Calculated properties

We ran HSE on C on O's site next to interstitial Cu in α-Al2O3 in R-3c (charge 0, spin 1/2, about C1 symmetry, nucleus: O with 4 Al at 1.88 to 2.14 Å and 1 Cu at 2.10 Å, 2.1 Å from the atom with the most spin) and found that its ¹⁷O principal hyperfine coupling constant (smallest in magnitude) is -10.4 MHz, its intermediate-magnitude principal value of the ¹⁷O hyperfine tensor is -10.6 MHz, its ¹⁷O principal hyperfine coupling constant (largest in magnitude) is -27.1 MHz and its core-polarisation term of the isotropic ¹⁷O HFCC is 4.04 MHz.

When the reaction Co(Me-amd)2* → Co(CH3NC(CH3)NCH2)(Me-amd)* + H* on Co/Si-terminated CoSi(100) precovered with 2.6 N(CH3)2 per nm² (1.56 nm² cell, Me-amd: N,N'-dimethylacetamidinate) is calculated with optB88-vdW//rev-vdW-DF2 (remark: the same calculation in rev-vdW-DF2 missed its lab check on clean surfaces' barriers; the clean surface was searched harder than the layer; it binds differently on the clean surface), the ΔETS relative to the clean surface (gas-phase reference for both) is 2.37 eV.

We ran LAK on r2SCAN geometries on an In atom (bonded to 4 O; 3.90 Å from the defect) at interstitial H (charge +1; as a hydroxyl; nearest metals Ga at 2.4 Å, Ga at 2.5 Å, Ga at 2.9 Å, Ga at 2.9 Å and In at 3.4 Å) in amorphous oxide with a metal composition of In:Ga:Zn = 2:3:1 (remark: such values missed their lab check, which had only other elements; a learned potential made the glass) and found that its ¹¹⁵In NQCC (C_Q) is -348 MHz.

We ran rev-vdW-DF2 on the band of the Si-O stretch of OH bonded to Si (the lower in wavenumber of 2 such; 2 modes per cell) at the reacting site after the step O-H* + Si(nPr)(OMe)3 → O-Si(OMe)3* + C3H8 on amorphous SiO2 with 4.1 OH per nm² (1.5 nm² cell) (remark: one small patch, and a learned potential made the glass; the product may have lower forms) and found that its avg. bond length (stretching bonds) is 1.637 Å.

When free-standing hexagonal BN monolayer with one N atom replaced by Fe is calculated with r2SCAN+rVV10+SOC (remark: such values missed their lab check), the (2+/+) defect level above the top of the valence band is -1.89 eV, the position of the +2/+1 defect transition level relative to E_vac is -7.93 eV, the (+/0) defect level above the top of the valence band is 1.16 eV, the position of the +1/0 defect transition level relative to E_vac is -4.88 eV, the (0/-) defect level above the top of the valence band is 4.04 eV and the position of the 0/-1 defect transition level relative to E_vac is -2.00 eV.

We ran PBEsol on r2SCAN geometries on vanadium hopping between interstitial positions in TiN (titanium nitride) in No. 225 (remark: not checked against measurements) and found that its migration energy for three-dimensional diffusion is 0.32 eV and its solution energy at the highest saddle point, relative to bulk V is 8.26 eV.

When an O atom (bonded to 4 In; 3.57 Å from the defect) at an O vacancy holding one H (charge +1; as H on metal; the missing O was bonded to 4 In; nearest metals In at 2.2 Å, In at 2.3 Å, In at 2.3 Å, In at 2.4 Å and In at 3.6 Å) in non-crystalline In-Ga oxide of metal composition In:Ga = 3:1 is calculated with HSE06 on r2SCAN geometries (remark: such values missed their lab check; a learned potential made the glass), the ¹⁷O quadrupolar coupling constant C_Q is 2.44 MHz.

We ran r²SCAN on W on the Si site at the (131) twin boundary in C54 TiSi₂ (one solute per 0.73 nm² of boundary, lattice parameters ordered a < b < c) (remark: not checked against measurements) and found that its ΔE_seg for the lowest-energy segregation site, bulk TiSi₂ substitutional reference (negative = attractive) is -0.92 eV.

When the exchange reaction NbI₅(g) + Al(C₂H₅)₃(g) → Nb(C₂H₅)I₄(g) + Al(C₂H₅)₂I(g) is calculated with CCSD(T)//ωB97X-D3(BJ) (remark: not checked against measurements), the ΔH_rxn at 298 K is -56.2 kJ/mol.

We ran GGA-PBEsol on the band of the bend of OH bonded to two Hf (the 2nd highest in wavenumber of 3 such; 3 modes per cell) at the reacting site after the step O-H* + O-MoO2Cl* → (O)2MoO2* + HCl (earlier: MoO2Cl2 binds at O-H and loses Cl as HCl) on hydroxylated monoclinic HfO₂(001) slab carrying 7.6 bridging OH groups per square nanometer (simulation cell of 1.1 nm²) (remark: such values missed their lab check in r2SCAN+rVV10; the product may have lower forms) and found that its mean harmonic wavenumber weighted by IR intensity is 814 cm-1.

When a pair made of aluminum-site gallium and aluminum-site zinc in AlN (aluminum nitride) (charge +1, spin 1, about Cs symmetry, nucleus: Al with 4 N at 1.87 to 1.90 Å, 3.75 Å from the atom with the most spin, mean of 2 alike) is calculated with r2SCAN on HSE06 geometries, the ²⁷Al CQ is 3.18 MHz and the N↑ − N↓ in the atom's Voronoi cell is -0.001 electrons.

We ran r2SCAN on HSE06 geometries on titanium-site nickel in anatase (TiO₂) (charge +2, spin 1, about C2 symmetry, nucleus: Ti with 6 O at 1.87 to 2.37 Å, 2.37 Å from the atom with the most spin, mean of 2 alike) (remark: hardly checked against measurements for such a metal; a lower, rearranged state exists; in a test radical the isotropic part was over 25% off the all-electron value) and found that its ⁴⁷Ti isotropic hyperfine coupling constant is 0.95 MHz and its axial component of the ⁴⁷Ti hyperfine tensor, (A∥ − a_iso)/2 is -0.05 MHz.

When intermetallic CuBe in No. 221 (under uniaxial tension along [110], all other stress components relaxed) is calculated with r²SCAN (remark: past the first instability in r2SCAN), the tensile Cauchy stress σ at a strain of 7.5% is 15.7 GPa, the tensile Cauchy stress σ at a strain of 10% is 20.1 GPa, the tensile Cauchy stress σ at a strain of 12.5% is 23.8 GPa, the tensile Cauchy stress σ at a strain of 15% is 26.9 GPa, the tensile Cauchy stress σ at a strain of 17.5% is 29.4 GPa and the tensile Cauchy stress σ at a strain of 20% is 31.0 GPa.

When a Zn atom (bonded to 4 O; 3.77 Å from the defect) at interstitial H (charge -1; as a hydroxyl; nearest metals Zn at 2.5 Å, Ga at 2.7 Å, Zn at 2.7 Å, In at 2.9 Å and In at 2.9 Å) in amorphous In-Ga-Zn oxide (In:Ga:Zn = 2:1:3) is calculated with HSE06 on r2SCAN geometries (remark: such values missed their lab check; a learned potential made the glass; it may ionize in a larger cell; metals trap two of the electrons, and in HSE06 such forms are almost never as stable as charge +1; includes a lasting rearrangement of the glass), the ⁶⁷Zn C_Q is 31.4 MHz.

We ran HSE06 on r2SCAN geometries on an O atom (neighbours Ga at 1.86 Å (which has 4 O), Zn at 1.91 Å (4 O), In at 2.03 Å (5 O); 2.88 Å from the defect) at an O vacancy holding one H (charge -1; as H on metal; the missing O was bonded to 1 In, 1 Ga and 2 Zn; nearest metals In at 1.6 Å, Ga at 1.6 Å, Zn at 2.5 Å, Ga at 2.9 Å and Zn at 2.9 Å) in amorphous oxide with a metal composition of In:Ga:Zn = 1:1:2 (remark: such values missed their lab check; a learned potential made the glass; metals trap two of the electrons, and in HSE06 such forms are almost never as stable as charge +1) and found that its ¹⁷O quadrupolar coupling constant C_Q is 5.60 MHz and its asymmetry ηQ of the quadrupole coupling tensor is 0.14.

We ran r2SCAN+rVV10 on rutile SnO₂(110) after hydroxylation to 4.7 terminal and 4.7 bridging OH per nm² and Br exchange of 9.3 OH per nm² (cell area 1.29 nm²) (remark: from a provisional projection; sensitive to the slab's thickness) and found that its ICOHP_avg,before of retained Sn–O back bonds for surface Sn that ends up bonded to 1 added Br is -4.54 eV and its final-state average ICOHP of the unbroken back bonds to O of surface Sn atoms having 1 added Br neighbors is -4.40 eV.

We ran DLPNO-CCSD(T)/CBS//B3LYP-D4 plus ωB97M-V/SMD solvation on aqueous Si-O scission with HF as the etching species (Si(OH)F₂-OSiH₃ cluster for SiO₂) (2 additional explicit water molecules, 1 M etchant, associative mechanism) (remark: this method missed its lab check; in ωB97M-V/SMD it lies below a neighboring minimum, so is no barrier from that side) and found that its Gibbs free energy of the second transition state (H transfer) relative to the separated reactants at 25 °C is 33.3 kJ/mol.

We ran r2SCAN ΔSCF on r2SCAN+rVV10 geometries on an N atom (in C8H24N4Ta; bonded to 2 C and Ta, and to Ru of the surface; N-C 1.46 Å, N-Ta 2.32 Å, N-surface Ru 2.15 Å) of reacted Ta(NMe2)5 (split into C8H24N4Ta (on Ru) and C2H6N (on Ru)) on clean (0001) surface of ruthenium (θ = 0.99 nm⁻²) (remark: not checked against measurements; other products may be lower) and found that its core-level N 1s binding-energy shift (relative to N bonded to 2 C and Ta in gaseous Ta(NMe2)5, a mean over 5 such atoms, after adding the adsorbate-free surface's work function) is 0.68 eV, its initial-state part of the N 1s shift (relative to N bonded to 2 C and Ta in gaseous Ta(NMe2)5, a mean over 5 such atoms, after adding the adsorbate-free surface's work function) is 2.88 eV and its final-state (screening) part of the N 1s shift (relative to N bonded to 2 C and Ta in gaseous Ta(NMe2)5, a mean over 5 such atoms, after adding the adsorbate-free surface's work function) is -2.20 eV.

When cadmium-site osmium in CdTe (cadmium telluride) (spin magnetic moments of 0 and 1 μB in charge states +2 and +1, respectively) is calculated with HISS, the ΔQ in the one-dimensional configuration coordinate diagram (+2/+1) is 5.46 amu^½ Å and the maximum atomic displacement between charge states +2 and +1 is 0.18 Å.

We ran HSE on an O vacancy next to 2 N incorporated in place of 2 O near the interface of an amorphous SiO₂ film on amorphous InGaZnO₄ in model 2 (a-InGaZnO₄ side of interface 2, d = 1.3 Å) (remark: one site in one model; a lower structure may be missing; the defect moves or rebonds away from this site; includes a wider rearrangement of the stack; an unsure charge correction; not checked against measurements) and found that its ΔE_pass vs. gas-phase N₂ and O₂ molecules, negative if exothermic, EF at the mid-gap of a-InGaZnO₄ is 5.76 eV.

We ran r2SCAN-D4//ωB97X-D3(BJ) on the ligand swap between BCl₃ and Si(CH₃)₃(N(CH₃)₂) in the gas phase, forming BCl₂N(CH₃)₂ + SiCl(CH₃)₃ (remark: not checked against measurements) and found that its ΔH_rxn at 298 K is -122.6 kJ/mol.

We ran LAK on r2SCAN geometries on an O atom (bonded to 1 In and 2 Ga; 3.69 Å from the defect) at interstitial H (charge +1; as a hydroxyl; nearest metals Ga at 2.3 Å, Ga at 2.4 Å, In at 2.8 Å, Ga at 3.0 Å and Ga at 3.0 Å) in non-crystalline In-Ga oxide of metal composition In:Ga = 1:2 (remark: such values missed their lab check; a learned potential made the glass) and found that its ¹⁷O quadrupolar coupling constant C_Q is 4.99 MHz.

When the etch step I2(g) → I (on a further Si) + I (on a further Si), with the surface's Si-Si parted, and Si-H formed (the first reaction of I2 near the Si-Si back bond of (*Si)(*SiH)2SiI) on Si(110) with a monolayer of H (one on each outermost Si atom) (in-plane cell area of 1.25 nm²) is calculated with r2SCAN+rVV10 (remark: this method missed its lab check on barriers; a lower path may exist; another bond may react more easily), the activation energy Ea with respect to the adsorbed reactant state is 1.36 eV, the TS energy relative to isolated reactants is 0.93 eV and the reverse activation energy is 0.15 eV.

We ran PBEsol ΔSCF on r2SCAN+rVV10 geometries on an N atom (in C2H6N; bonded to 2 C, and to 2 Ir of the surface) of the adsorbed product of the step Ti(NMe2)4 → Ti(NMe2)3* + NMe2* on bare Ir(111) (coverage 0.98 per nm²) (remark: its lab check passed, but had no case like this; the product may have lower forms) and found that its N 1s core-level binding energy relative to EF (calibrated against one experimental peak) is 398.91 eV.

We ran r2SCAN with semicore states on an O atom (bonded to 3 Ga at 1.86 to 2.07 Å) in non-crystalline In-Ga oxide of metal composition In:Ga = 2:1 (quenched sample no. 5, free of defects) (remark: such values missed their lab check; a learned potential made the glass) and found that its ¹⁷O quadrupolar coupling constant C_Q is -4.17 MHz.

We ran harmonic transition-state theory on r2SCAN+rVV10//rev-vdW-DF2 on transfer of one H atom from adsorbed cyclo[C(CHCH)CHCHCHCH] to the surface, giving cyclo[C(CHC)CHCHCHCH]*, on the aluminum-terminated (101̄1) facet of Ni₂Al₃ (remark: the same calculation in rev-vdW-DF2 missed its lab check on barriers) and found that its log10 kf(200 °C) in s⁻¹ is 4.5, its log10 kf(300 °C) in s⁻¹ is 6.1, its log10 kf(400 °C) in s⁻¹ is 7.2 and its log10 of the backward rate constant in site⁻¹ s⁻¹ at 300 °C and unit coverages is 2.7.

When CH₃CH₂OH(ad) → CH₃CH₂O(ad) + H(ad) on Mo(110) with toluene precoverage 1.1 nm⁻² (A = 1.75 nm²) is calculated with harmonic transition-state theory on RPBE//rev-vdW-DF2, the log10 kf(200 °C) in s⁻¹ is 10.9, the log10 kf(300 °C) in s⁻¹ is 11.3, the log10 kf(400 °C) in s⁻¹ is 11.5 and the log10 of the backward rate constant in site⁻¹ s⁻¹ at 300 °C and unit coverages is -0.7.

We ran r2SCAN with HSE06 band edges on interstitial C in alpha-TeO2 in P41212 (in the growth that favours it most, with chemical potentials relative to the elements of -0.92 eV for C) (remark: a lower state may be missing; not checked against measurements) and found that its charge-state +3 formation energy (EF at the VB maximum) is -3.33 eV, its charge-state +2 formation energy (EF at the VB maximum) is -1.59 eV and its charge-state +1 formation energy (EF at the VB maximum) is 1.33 eV.

When dissociative electron attachment to gas-phase FeBr₂(CO)₂ producing FeBr₂(CO)⁻ and CO is calculated with CCSD(T)//ωB97X-D3(BJ) (remark: not checked against measurements; spin-contaminated), the thermochemical threshold at 0 K is -1.99 eV.

We ran harmonic transition-state theory on RPBE//rev-vdW-DF2 on the reaction CC(O)CHC(O)O* → OC(O)CHCO* + C* on Pt(111) and found that its log10 kf(200 °C) in s⁻¹ is 8.3, its log10 kf(300 °C) in s⁻¹ is 9.2, its log10 kf(400 °C) in s⁻¹ is 9.8 and its log10 of the backward rate constant in site⁻¹ s⁻¹ at 300 °C and unit coverages is 3.2.

We ran rev-vdW-DF2 on an ordered monolayer of the alcohol C10H5F17O (R-OH → RO* + ½ H2, R = 1H,1H,2H,2H-perfluorodecyl) on bare Ni(111) (2.4 molecules per nm², 1 per cell) (remark: this kind of calculation missed its lab check) and found that its molecular layer thickness, taken as the vertical distance from the uncoated surface's top atom to the layer's top atom, H not counted is 10.6 Å.

When an O atom (bonded to 2 Ta at 1.90 to 2.05 Å with an angle of 130°; 1.8 Å from the defect's centre; 3.2 Å into the amorphous Ta2O5 from the electrode's outer plane) at an O vacancy (1.9 Å into the amorphous Ta2O5 from the electrode's outer plane) in a stack of amorphous Ta2O5 between TiN(001) electrodes with 5.2 more O per nm² is calculated with LAK ΔSCF on r2SCAN geometries (remark: atoms' shifts narrowly missed their lab check; one small model of the interface; a lower structure may be missing; the shift's zero is unsure by a few tenths of an eV), the O 1s CLS vs. the mean BE 3–5.5 Å from the metal in defect-free a-Ta₂O₅ is -0.23 eV.